Computed values

excess La atom in non-crystalline Si4O5N2, q = 0, ensemble mean over amorphous models, lowest-energy site in each
functional: DFT (r2SCAN)
remark: this method missed its lab check; a learned potential made the glass
distance from La to its nearest neighbor: 2.26 Å